Calculated properties

[HISS] Ni₄PdCo in P3m1, trigonal, uniaxial strain ε = -1.2% along [112̄0] (remark: doubtful: the cell isn't fully relaxed): calculated band gap = 0.0 eV
[HSE] PdPtCo₂Si₂ in P4mm, tetragonal, uniaxial strain ε = +1.5% along [110]: lowest optical phonon at the zone centre (negative if imaginary) = 97.33 cm⁻¹
[GGA-PBEsol] AlAuTi in I4mm, tetragonal: bulk modulus = 142 GPa
[HSE] ZnTaTi₂ in P4/mmm, tetragonal: density of states within about 0.2 eV of the Fermi level = 0.963 states/eV per atom, mean Fermi velocity = 3.484 10⁵ m/s
[AM05] WPbO₅ in Cm, monoclinic: formation energy = -1.4 eV per atom
[r²SCAN] MgBaPH in P6₃mc, hexagonal, biaxially strained by -2% in the (0001) plane: volume = 23 Å³ per atom
[r²SCAN] Zr4RuCu in P4/mmm: density = 7.600 g/cm³, mean distance to the nearest neighbour = 2.846 Å, lattice constant a = 3.252 Å, lattice constant c = 10.94 Å, mean distance from the Cu site to its 8 nearest neighbours = 2.874 Å
[MACE-MPA-0 (machine-learned potential)] TiMnAu4 in Cmmm: volume = 17 Å³ per atom
[SevenNet-0+D3(BJ) (machine-learned potential)] SnMgO₃ in P2₁/m, monoclinic, lattice parameters set to MgGeO₃ values (remark: without LO-TO splitting): highest zone-center phonon = 788 cm⁻¹
[PET-MAD-S 1.6 (machine-learned potential)] Mg2Hg2TeSe3 in Fmm2: bulk modulus = 44 GPa
[MACE-MPA-0 (machine-learned potential)] HgPb₄S₃Se₂ in I4mm, tetragonal: volume = 28 Å³ per atom
[PET-MAD-S 1.6 (machine-learned potential)] Mg2AsP7 in P1: lowest optical phonon at the zone centre (negative if imaginary) = 107.0 cm⁻¹
[r²SCAN] BaIn2 in Imma, +1.5% biaxial strain in the (001) plane, other dimensions held (remark: without LO-TO splitting): highest zone-center phonon = 132 cm⁻¹
[r²SCAN] Al₂InSc₂N₅ in C2/m, monoclinic, biaxially strained by +2% in the (001) plane: energy relative to the unstrained cell = 10.47 meV/atom, mean in-plane stress, positive in tension = 7.657 GPa
[DFT-LDA] Ga₂In₂Mg₄SrBa in Amm2, orthorhombic: density of states within about 0.2 eV of the Fermi level = 0.509 states/eV per atom
[GGA-PBEsol] AlB₄N₃P₂ in R3m, rhombohedral, biaxially strained by -1% in the (0001) plane: energy relative to the unstrained cell = 2.988 meV/atom, mean in-plane stress, positive in tension = -5.082 GPa